We ran r2SCAN+rVV10 on the band of the Si-O stretch of O bonded to Hf and Si (mixed with the bend of OH bonded to Si; the higher in wavenumber of 2 such; one mode per cell) at the reacting site after the step Hf-O-H* + SiH(NMe2)3 → Hf-O-SiH(NMe2)2* + HNMe2 (earlier: HfCl4 binds at O-H and loses Cl as HCl, then H2O replaces the grafted group's Cl with OH, releasing HCl (three times)) on Q³ α-cristobalite SiO2(101) surface (4.9 SiOH nm⁻²) (computational cell 1.6 nm² in area) (remark: such values missed their lab check in r2SCAN+rVV10; the product may have lower forms) and found that its harmonic vibrational wavenumber ν̃ is 1059 cm^-1.